Computed values

Compound & Symmetry & System & Method & Result \\
\hline
Heusler AlCo$_2$Ti & - & Pt substitutional on Co, substituted fraction x = 1/16 & PBEsol+DMFT & largest persistent d-electron local moment in the paramagnet 0.435 μB; largest equal-time local magnetic moment of any d shell 1.584 μB \\
Ti5Ga11 & P4mm & Cd substituting for Ga (site 7 of 7), 9.09% Cd & PBEsol+DMFT & largest persistent d-electron local moment in the paramagnet 0.205 μB; largest equal-time local magnetic moment of any d shell 1.661 μB \\
Ti$_4$C$_2$O (001) surface & C2/m & thickness t = 9.2 Å & PBEsol+DMFT & largest persistent d-electron local moment in the paramagnet 0.228 μB; largest equal-time local magnetic moment of any d shell 1.551 μB; mass enhancement m*/m 1.209 \\
TaMo2CrN2 & P4mm & neutral N vacancy (next to 4 Cr, 1 Mo and 1 Ta), 24-atom cell & PBEsol+DMFT & largest persistent d-electron local moment in the paramagnet 2.435 μB; largest equal-time local magnetic moment of any d shell 2.974 μB \\
Ag$_3$CrS$_4$ & I$\bar{4}$2m & neutral Ag vacancy (site 1 of 2), supercell of 32 atoms & PBEsol+DMFT & largest persistent d-electron local moment in the paramagnet 1.160 μB; largest equal-time local magnetic moment of any d shell 2.201 μB \\
MnCoCaGe$_2$ & I$\bar{4}$m2 & Si substitutional on Ge, substituted fraction x = 1/10 & PBEsol+DMFT & largest persistent d-electron local moment in the paramagnet 2.309 μB; largest equal-time local magnetic moment of any d shell 2.817 μB \\
PtTiS$_4$ & I4$_1$md & - & PBEsol+DMFT & largest persistent d-electron local moment in the paramagnet 0.000 μB; largest equal-time local magnetic moment of any d shell 1.469 μB; mass enhancement m*/m 1.045 \\
AlB2-type chromium diboride & - & Sn substitutional on Cr, Sn doping level: 12.5% & PBEsol+DMFT & largest persistent d-electron local moment in the paramagnet 1.551 μB; largest equal-time local magnetic moment of any d shell 2.404 μB \\